Simulation summary

r2SCAN+SOC run on ScCuIn in P31m finished: electronic density of states near the Fermi level (within about 0.4 eV) = 0.434 states/eV per atom
LDA run on Ga₃Al₅P₄As₄ in P1, silicon at the gallium position (site 3 of 3), 1 of 6 replaced finished: calculated width of the largest electronic gap close to EF = 1.090 eV, calculated electronic gap between occupied and empty levels = 0.000 eV
PET-OMat-S (machine-learned potential) run on CsVSSe₂ in P-1, (100) surface, 10.9 Å slab finished: specific surface energy = 0.14 J m-2
PBEsol run on ZnHfN₂ in P3m1, carbon at the nitrogen position (6-fold site), 1 of 18 replaced (remark: doubtful: the moment doesn't fit the electron count, so bands are partly filled on this k-mesh) finished: calculated width of the largest electronic gap close to EF = 1.964 eV, calculated electronic gap between occupied and empty levels = 0.000 eV
PBEsol run on Fe3Pt2Ni in C2/m finished: ΔHf = -0.09 eV per atom
r2SCAN run on Ca₂PdAl₃ in P6₃/mmc, sodium at the calcium position, 1 of 12 replaced finished: electronic density of states near the Fermi level (within about 0.4 eV) = 0.389 states/eV per atom
PBEsol run on Ti₃TaRu₂ in P4/mmm finished: electronic density of states near the Fermi level (within about 0.2 eV) = 0.640 states/eV per atom, Hill shear modulus = 94.47 GPa, Hill-averaged Young's modulus = 245.1 GPa, C11 = 372.5 GPa, C12 = 124.5 GPa, C13 = 132.4 GPa
r2SCAN run on AgCdAlTe₃ in Cm, (010) surface, 4.4 Å slab finished: specific surface energy = 0.24 J m-2
r2SCAN+SOC run on La₂Pd₃InSi₄ in P-4m2 finished: electronic density of states near the Fermi level (within about 0.4 eV) = 0.329 states/eV per atom
PET-OMat-S (machine-learned potential) run on TaMo₆ in R-3 finished: mean atomic volume = 16.1 A^3/atom
r2SCAN run on RhCo₂ in P4/nmm, (100) surface, 6.5 Å slab (remark: doubtful) finished: workfunction = 4.43 eV
PBEsol run on Ti2TaW2N5 in P3m1, neutral O interstitial, 40-atom cell, from the pure elements finished: formation energy E_f = 0.36 eV